Calculated properties

Task: estimate the hybrid DFT (HSE06) result for ZrIn2BaF8 [P2/m].
Answer: calculated electronic band gap 3.07 eV